Calculated properties

| crystal | space group | case | method | solution energy of Cd on the Hf site [eV] | enthalpy of solution of Cd substituting for Hf at the solubility limit [eV] | volume change per Cd atom substituting for Hf [Å^3] |
|---|---|---|---|---|---|---|
| Ti2Hf2N3 | C2/m | isolated Cd impurity | r²SCAN | 3.21 | 3.21 | 2.9 |
| HfZr3N2 | P-3m1 | dilute Cd solute | r²SCAN | 1.91 | 2.22 | 3.3 |